First-principles data

cubic AuGaZr in F-43m, cubic, +0.75% uniaxial strain along [001]
functional: PBEsol on HSE06 bands+SOC
μ_n (directional avg., T = 300 K): 415.5 cm2/V·s
μ_n (∥ stress, 300 K): 443.6 cm2/V·s
mean electron mobility transverse to the applied stress at 300 K: 401.4 cm2/V·s

W2NiAl3 in R-3m, -1.5% uniaxial strain along [0001]
functional: OFR2
calculated band gap: 0.00 eV

trigonal C2NTi3 in P-3m1, trigonal, +2.4% uniaxial strain along [1-100]
functional: SevenNet-l3i5 (machine-learned potential)
ΔE vs. the undeformed cell: 6.976 meV atom⁻¹
σ (uniaxial, tension positive): 9.210 GPa

triclinic ordered MgAs0.5P3.5 in P1, triclinic
functional: HSE
average volume per atom: 20.1 A^3/atom

CaPb2SnTe4 in P4/mmm, +2.4% biaxial strain in the (001) plane
functional: r²SCAN
a: 4.675 Å
cell length c: 12.96 Å
density: 6.355 g cm⁻³
nearest-neighbor distance averaged over all atoms: 3.237 Å
minimum first-shell coordination distance d_min of Ca: 3.234 Å
longest Ca–neighbour distance in the first coordination sphere: 3.306 Å

Ag2ZnSnS4 in I-4
functional: r2SCAN+D3(BJ)-ATM
remark: without LO-TO splitting
highest Γ-point phonon frequency: 345 cm⁻¹

GaGe in Cmc21
functional: GGA-PBEsol
average volume per atom: 21.1 A^3/atom

orthorhombic MnTiV2 in Immm, orthorhombic
functional: r²SCAN
a: 2.944 Å
cell parameter along the b axis: 4.156 Å
cell length c: 8.615 Å
density: 6.449 g cm⁻³
nearest-neighbor distance averaged over all atoms: 2.499 Å
Ti–neighbour distance averaged over the 14 closest atoms: 2.754 Å

orthorhombic CaF2 in Pnma, orthorhombic
functional: r²SCAN
calculated band gap: 8.73 eV
expt.: CaF2 (Fm-3m): band gap 12.0 eV (approximate value)

orthorhombic ordered Sn0.2Ge0.8 in Imma, orthorhombic
functional: r2SCAN+rVV10
formation enthalpy: 0.04 eV per atom

Zn5Se3STe in Cm
functional: r²SCAN
electron band mass: 0.13 m0

tetragonal CGa2Ni2Y in P4/mmm, tetragonal
functional: r2SCAN+rVV10
calculated band gap: 0.00 eV